Computed values

We ran HSE on Co substituting for Rh in Ti5Rh3 [Im-3m] (1 in 12) and found that its substitution energy E<sub>sub</sub> is 1.99 eV.
When an Au-on-Co substitution in MoRuCoAl<sub>9</sub> [R3] (1 in 4) is calculated with SevenNet-0 (machine-learned potential), the substitution energy E<sub>sub</sub> is 0.01 eV.
We ran HSE on a Ga-on-Co substitution in a sheet of CoPtSe<sub>4</sub> (1 in 6) and found that its substitution energy E<sub>sub</sub> is -0.10 eV.
When Ge substituting for As in Ba2Ag2AsSb [P-6m2] (1 in 4) is calculated with rMS-RPBEl, the substitution energy E<sub>sub</sub> is 1.15 eV.